Relaxed structures from a DFT study of interstitial Zn near the interface of amorphous HfO2 on amorphous InGaZn4O7

They can include metastable forms and reference structures, such as a clean host or a free molecule. Learned potentials proposed many of the starting structures, and made any amorphous part.

A periodic cell (Ga22Hf80In22O314Zn89, charge +2), relaxed in HSE06:
527
Lattice="11 11 0 -11 11 0 0 0 26.5684" pbc="T T T"
O -6.6 8.639 0.061
O 4.41 8.605 0.085
O -0.078 18.13 0.547
O -0.04 7.074 0.55
O 2.977 17.472 0.625
O 2.927 6.457 0.669
In 1.45 13.561 0.85
In 1.417 2.395 0.883
O -4.192 8.968 0.868
O -1.258 9.485 0.891
O 9.697 9.7 0.895
O 6.736 8.949 0.971
Zn 0.155 10.809 1.041
Zn -3.638 7.099 1.093
Zn -3.694 18.097 1.13
O -4.795 5.532 1.304
O 1.906 9.996 1.333
O -4.841 16.536 1.329
Zn -8.058 8.361 1.399
Zn 2.854 8.362 1.412
O -9.038 9.97 1.449
Zn -5.065 12.797 1.398
O 1.246 4.386 1.461
In -2.987 10.513 1.55
O -5.798 10.976 1.488
O 5.229 11.008 1.487
Zn 5.863 12.854 1.472
O 1.289 15.527 1.46
In 7.879 10.492 1.695
Zn 4.437 16.968 1.933
Zn 4.411 6.018 1.982
O -0.131 12.607 2.016
Zn 0.213 21.404 1.973
O -0.16 1.449 2.129
Zn 3.335 11.105 2.076
Zn -0.825 7.896 2.18
Zn -7.604 11.089 2.181
Zn -0.865 18.748 2.193
O -3.164 12.441 2.268
O 7.777 12.446 2.324
Zn -5.395 9.172 2.462
Zn 5.455 9.155 2.538
O -8.394 12.841 2.51
O 2.63 12.893 2.458
O -5.599 14.202 2.593
O 5.356 14.303 2.6
O -2.091 4.083 2.729
Zn -4.069 4.38 2.721
O -2.114 15.144 2.712
Zn -4.099 15.355 2.718
Ga -1.714 2.32 2.848
O -2.564 7.22 2.782
O -6.674 7.807 2.796
Ga -1.697 13.38 2.77
O -2.605 18.294 2.84
O 4.18 7.797 2.866
Zn 1.466 5.153 3.182
Zn 1.471 16.208 3.218
O 3.445 5.408 3.61
O -3.911 9.967 3.556
O 6.969 9.958 3.633
O 3.45 16.475 3.618
O 0.098 17.55 3.643
O 0.119 6.494 3.662
Zn 0.985 12.862 3.717
In -7.26 14.21 3.737
O -0.428 20.352 3.689
Zn 0.987 1.877 3.787
In 3.709 14.245 3.758
O -0.734 9.169 3.918
O 3.961 10.569 3.941
O -6.971 10.561 4.016
In -1.949 5.693 4.144
In -2.008 16.718 4.166
O 1.734 3.546 4.448
Zn -2.774 8.654 4.407
Zn -5.181 11.229 4.402
Zn 5.71 11.271 4.417
O 1.708 14.566 4.424
O -1.041 12.885 4.498
Ga 3.751 18.135 4.49
O -1.044 1.871 4.578
O -3.906 4.876 4.641
Ga 3.588 7.029 4.625
O 2.175 8.357 4.583
Zn 7.998 8.712 4.619
O -3.945 15.887 4.636
O 2.277 19.351 4.593
Zn -0.868 10.944 4.723
Ga 0.475 19.008 4.711
Ga 0.394 7.945 4.779
Zn 10.172 10.94 4.808
O -5.99 13.074 5.047
O 4.988 13.095 5.047
Ga 2.729 10.038 5.142
O -9.69 11.308 5.129
O 1.284 11.326 5.086
Ga -8.212 10.049 5.202
Zn -4.644 14.363 5.513
Zn 6.362 14.37 5.52
O -2.706 7.192 5.67
O -5.908 7.41 5.686
O 5.054 7.412 5.672
O -2.764 18.192 5.699
Zn 1.052 4.704 5.92
O -0.949 4.966 5.881
Zn 1.009 15.68 5.945
O -0.989 15.97 5.864
Zn -4.46 6.144 6.113
O 8.846 10.322 6.054
O -2.081 10.435 6.131
Zn -1.444 14.061 6.103
Zn -4.522 17.129 6.128
Zn -1.431 3.078 6.156
O 2.405 6.104 6.256
O -4.963 10.862 6.383
O 5.993 10.858 6.383
O 2.275 17.048 6.417
O 0.025 18.984 6.473
O 0.089 7.927 6.582
Ga 1.196 1.367 6.677
Ga 1.186 12.348 6.656
O -3.234 13.432 6.748
O 7.768 13.401 6.731
Zn -5.613 8.995 6.777
Zn 5.318 8.987 6.779
Zn -6.318 12.303 6.782
Zn 4.67 12.331 6.796
O 0.487 3.017 6.94
O -7.637 9.543 6.898
O 3.293 9.533 6.862
Ga 7.68 11.49 6.926
O 0.444 13.984 6.929
O -5.651 15.515 6.911
O 5.346 15.517 6.907
Ga -3.299 11.521 6.961
In -1.536 6.579 7.338
In -1.544 17.58 7.332
Zn -0.804 9.567 7.372
O -8.143 12.138 7.424
O 2.851 12.147 7.415
Zn -0.788 20.569 7.38
Zn 3.696 5.297 7.517
Zn 3.684 16.285 7.516
Zn 1.989 7.663 7.561
Zn 1.937 18.594 7.608
O 0.03 0.349 7.68
O 0.142 11.282 7.726
O -3.377 5.539 7.99
O -3.376 16.533 7.996
O -4.647 8.35 8.379
O 6.335 8.344 8.359
In -4.42 14.665 8.441
Ga -8.317 10.45 8.476
Ga 2.664 10.47 8.471
O -5.755 13.025 8.512
O 5.248 13.029 8.521
In 6.563 14.68 8.452
Zn 0.644 3.9 8.743
O -0.324 5.579 8.743
O 7.716 11.244 8.73
Zn 0.649 14.895 8.73
O -0.315 16.587 8.726
O -1.596 19.384 8.736
O -1.6 8.393 8.753
O 1.479 9.088 8.846
O -3.295 11.271 8.765
O 1.41 20.11 8.76
O 2.611 4.154 8.913
O 3.493 6.897 8.857
O 2.611 15.141 8.94
O 3.494 17.907 8.898
Zn -7.682 13.355 9.214
Zn 3.323 13.354 9.238
Ga 0.235 0.925 9.434
Zn -6.354 8.355 9.495
Zn 4.632 8.357 9.488
Ga 0.257 11.924 9.457
In -4.251 6.469 9.63
O -6.809 10.248 9.619
O 4.197 10.255 9.592
Zn -5.256 11.54 9.631
Zn 5.751 11.53 9.616
In -4.261 17.46 9.624
O -0.307 2.594 9.824
In 7.712 9.338 9.793
In -3.284 9.353 9.812
O -8.969 11.754 9.818
O 2.057 11.775 9.843
O -0.301 13.594 9.818
O -5.649 15.904 10.039
O 5.366 15.903 10.045
In -0.053 8.944 10.292
In -0.052 19.95 10.3
O -0.872 10.871 10.39
O 10.114 10.871 10.376
Zn -2.743 12.363 10.444
Zn 8.267 12.358 10.42
O -3.636 14.131 10.413
O 7.374 14.125 10.406
In 3.306 5.518 10.465
Ga -0.72 5.93 10.476
In 3.316 16.51 10.477
Ga -0.717 16.932 10.462
O -2.566 6.121 10.888
O -4.926 7.994 10.879
O 6.073 7.996 10.862
O -2.564 17.123 10.877
O -6.935 13.086 11.042
O 0.539 18.133 11.047
O 0.524 7.133 11.073
O -4.092 10.986 11.1
O 6.924 10.981 11.08
O 4.086 13.087 11.06
Zn 5.58 14.348 11.38
Zn -5.436 14.352 11.369
O -2.06 8.868 11.491
In -7.672 10.987 11.543
In 3.332 10.987 11.538
O -2.057 19.862 11.476
Zn -2.569 4.27 11.64
Zn -2.569 15.276 11.637
O -0.57 4.559 11.72
O -0.571 15.567 11.71
Zn -0.23 2.628 11.781
Zn -0.228 13.636 11.777
O -9.405 9.804 11.916
O 1.597 9.819 11.938
O 3.709 6.938 12.048
O 2.31 4.61 12.089
O 2.307 15.608 12.096
O 3.717 17.916 12.084
Zn 2.053 7.969 12.17
Zn -1.571 10.623 12.242
Zn 9.411 10.62 12.232
Zn 2.061 18.956 12.167
O -1.914 12.606 12.293
O 9.082 12.601 12.288
Zn -8.249 13.678 12.41
Zn 2.755 13.676 12.412
Zn -2.7 18.391 12.544
Zn -2.698 7.394 12.554
Ga -5.832 7.956 12.586
Ga 5.165 7.959 12.573
O -6.292 9.743 12.594
O 4.718 9.748 12.578
Zn -4.63 10.787 12.948
Zn 6.372 10.793 12.931
O 1.025 1.836 12.985
O 1.025 12.843 12.979
Zn 0.553 5.458 13.083
Zn 0.565 16.447 13.078
O -5.856 15.015 13.173
O 5.149 15.017 13.178
O -4.455 7.037 13.434
O 6.54 7.034 13.419
O -7.275 11.949 13.46
O 3.722 11.942 13.467
O -2.816 4.105 13.565
Zn 3.482 5.104 13.638
O -2.816 15.106 13.562
Zn 3.489 16.111 13.64
Zn -9.963 10.873 13.697
Zn 1.046 10.873 13.697
O 1.391 7.129 13.777
O -4.458 12.621 13.785
O 6.54 12.62 13.777
O 1.387 18.128 13.773
O -1.447 6.664 13.887
O -0.799 9.981 13.884
Ga -2.731 13.276 13.859
Ga 8.267 13.275 13.853
O -1.454 17.666 13.883
O -0.8 20.982 13.871
Zn -4.506 5.092 13.982
Zn -4.509 16.09 13.974
Zn -0.258 8.131 14.334
O -3.837 9.598 14.293
O 7.164 9.598 14.278
Zn -0.259 19.129 14.324
O 2.959 3.205 14.414
O 2.959 14.205 14.413
O -0.067 4.273 14.649
Zn -6.928 10.269 14.613
Zn 4.072 10.269 14.61
O -0.069 15.271 14.639
O -6.488 8.213 14.733
O 4.511 8.21 14.716
Hf -6.189 13.238 14.683
Hf 4.809 13.238 14.683
O -8.823 9.74 14.895
O 2.181 9.734 14.899
Hf 1.139 2.699 14.992
Hf 1.137 13.696 14.989
O -1.706 12.532 15.188
O 9.291 12.53 15.18
Hf -1.722 16.261 15.343
Hf -1.72 5.267 15.355
O 3.102 5.764 15.446
Hf 2.571 7.722 15.417
Hf -2.262 10.336 15.379
Hf 8.735 10.339 15.368
Hf 2.571 18.722 15.415
Hf 6.503 7.85 15.517
Hf -4.491 7.851 15.53
O 3.097 16.767 15.453
O -3.731 5.9 15.62
O -10.036 11.874 15.621
O 0.967 11.865 15.606
O -3.735 16.901 15.612
O -6.231 11.696 16.024
O 4.774 11.695 16.024
O -5.888 14.777 16.043
O 5.105 14.776 16.042
O -2.53 8.351 16.113
O -2.536 19.353 16.103
O -2.801 3.773 16.246
O 0.639 7.953 16.159
O -2.807 14.772 16.242
O 0.637 18.955 16.15
O -0.757 10.004 16.626
O -3.468 11.467 16.559
O 7.538 11.462 16.562
O -0.763 21.005 16.615
O 1.838 3.311 16.82
O 1.829 14.311 16.814
Hf -9.702 10.275 16.864
Hf 1.301 10.275 16.862
O -5.612 6.568 17.02
O 5.381 6.563 17.013
O -5.128 9.105 17.017
O 5.867 9.098 17.004
Hf 3.39 4.633 17.121
O -1.183 6.03 17.143
Hf 3.384 15.627 17.123
O -1.187 17.028 17.131
O -8.109 8.756 17.192
O 2.896 8.762 17.191
Hf -2.272 13.072 17.225
Hf 8.735 13.074 17.219
Hf -4.408 4.713 17.375
Hf -4.408 15.716 17.368
Hf -0.922 19.041 17.439
Hf -0.913 8.044 17.46
Hf -5.158 11.07 17.671
Hf 5.845 11.06 17.666
O -0.749 3.503 18.071
O -9.062 11.676 18.103
O 1.94 11.687 18.083
O -0.748 14.505 18.056
Hf -6.524 7.929 18.178
Hf 4.468 7.922 18.176
O -0.851 1.028 18.297
O 2.976 6.219 18.322
O -0.857 12.033 18.305
O 7.244 13.846 18.331
O -3.755 13.868 18.335
O 2.985 17.212 18.337
Hf 0.915 2.294 18.51
Hf 0.906 13.288 18.514
O 4.882 15.247 18.497
O -6.116 15.257 18.5
O 0.318 9.39 18.647
O 0.313 20.382 18.63
O -3.325 5.812 18.756
O -3.317 16.83 18.761
O -2.254 8.665 18.921
O -2.253 19.647 18.915
O -6.291 9.884 18.969
O 4.735 9.862 18.974
O -3.512 11.283 19.018
O 7.484 11.26 19.021
O 2.318 3.787 19.227
Hf -1.452 5.09 19.186
O -5.915 12.487 19.219
O 5.092 12.464 19.223
O 2.321 14.775 19.209
Hf -1.437 16.08 19.182
O 0.32 17.844 19.348
O 0.311 6.851 19.352
Hf 9.354 10.596 19.548
Hf -1.643 10.601 19.573
O -5.375 7.428 19.834
O 5.614 7.386 19.824
Hf 1.854 5.673 20.075
Hf -6.817 14.218 20.086
Hf 4.176 14.196 20.074
Hf 1.86 16.65 20.079
Hf -3.348 18.61 20.236
Hf -3.34 7.665 20.276
Hf -3.796 12.977 20.313
Hf 7.198 12.964 20.308
Hf 1.05 19.725 20.343
O -2.366 3.623 20.385
Hf 1.059 8.757 20.368
O -2.344 14.616 20.379
O 0.638 1.981 20.521
O 0.634 12.972 20.523
O 2.748 7.563 20.634
O 2.398 10.29 20.595
Hf 4.357 10.939 20.569
Hf -6.649 10.967 20.566
O -0.065 4.652 20.736
O -8.6 10.247 20.664
O -0.049 15.653 20.722
O 2.744 18.541 20.655
O 8.982 12.11 20.836
O -1.999 6.397 20.911
O -2.023 12.108 20.855
O -2.007 17.369 20.92
O -0.127 21.317 21.031
O -0.123 10.326 21.06
O -5.109 14.398 21.115
O 5.891 14.41 21.09
O 3.591 5.015 21.177
O -7.688 12.648 21.182
O 3.342 12.638 21.198
O 3.548 15.932 21.202
O -2.65 9.507 21.295
O 8.362 9.482 21.291
O -4.844 11.512 21.433
O 6.162 11.485 21.441
Hf -0.981 2.721 21.542
Hf -0.982 13.712 21.565
Hf 4.682 7.346 21.655
Hf -6.314 7.404 21.666
Hf -9.434 11.691 21.849
O -6.26 9.443 21.893
O 4.732 9.396 21.894
Hf 1.591 11.701 21.86
O -0.03 18.946 22.042
O 6.726 7.916 22.121
O -4.274 7.952 22.146
O -0.051 7.979 22.072
O 1.397 5.93 22.308
O 1.409 16.903 22.327
Hf -0.767 5.878 22.434
Hf -0.774 16.865 22.437
Hf 6.654 9.958 22.648
O -5.322 5.893 22.659
O 5.729 5.859 22.673
Hf -4.362 10.013 22.678
O -3.145 13.521 22.674
O 7.799 13.509 22.651
Hf -1.102 20.826 22.807
O -0.164 1.186 22.939
Hf -1.095 9.867 22.864
Hf 6.515 15.104 22.92
O 1.779 3.288 23.003
O 1.627 9.723 23.04
O -0.159 12.13 22.958
O 1.727 14.194 22.956
Hf -4.461 15.042 22.972
Hf 3.001 4.729 23.134
O -9.59 9.731 23.126
Hf 2.937 15.619 23.131
O -0.725 3.904 23.203
O -0.693 14.926 23.188
O -2.741 5.499 23.38
O 3.549 7.195 23.362
O -2.719 16.471 23.44
O 3.576 18.4 23.378
Hf 1.554 18.685 23.448
Hf 1.529 7.707 23.455
O 8.292 10.88 23.51
O -2.709 10.883 23.559
O -6.382 14.481 23.643
O 4.635 14.462 23.635
O -2.135 19.217 23.748
O -2.159 8.28 23.805
O -8.663 11.962 23.802
O 2.37 11.973 23.822
Hf -3.871 7.088 24.1
Hf -3.907 18.045 24.075
O -5.282 11.616 24.262
O 5.747 11.604 24.282
Hf 0.564 2.512 24.453
O -0.037 6.706 24.467
O -4.906 8.906 24.477
O 6.131 8.898 24.469
Hf 7.627 12.529 24.514
Hf 0.537 13.442 24.498
O -0.036 17.727 24.478
Hf -3.242 12.504 24.64
O -0.204 9.661 24.765
O 2.465 16.701 24.815
Zn -1.888 4.18 24.873
O 2.451 5.617 24.894
Hf -6.963 12.891 24.859
Hf 4.052 12.88 24.882
O 7.209 14.6 24.921
Zn -1.855 15.123 24.875
O -0.417 20.805 24.864
O -3.825 14.567 24.968
Hf -9.189 10.437 25.09
Hf 1.86 10.415 25.05
O -1.455 13.11 25.113
O -1.519 1.961 25.151
O -5.394 6.134 25.26
O 5.595 6.122 25.262
O 2.161 8.384 25.27
O 2.052 19.397 25.307
Hf -7.078 7.169 25.437
Hf 3.876 7.116 25.487
O 2.35 2.861 25.641
Hf -1.129 8.076 25.644
O 2.421 13.927 25.606
Hf -1.171 19.041 25.603
O -0.092 4.08 25.72
O 0.019 15.119 25.726
O -7.357 11.032 25.768
O 3.709 11.02 25.77
O -2.782 6.954 25.898
O -2.833 18.02 25.926
O 0.716 0.901 26.034
Hf -5.422 10.206 26.025
Zn 9.773 11.242 26.037
Hf 5.612 10.15 26.052
O 0.827 11.906 26.052
O 7.499 11.249 26.235
Zn 5.948 15.412 26.241
O -3.697 11.393 26.305
Zn -5.099 15.396 26.26
Hf 1.069 5.574 26.412
O -5.915 13.61 26.378
O 5.187 13.596 26.36
Hf 1.108 16.669 26.376
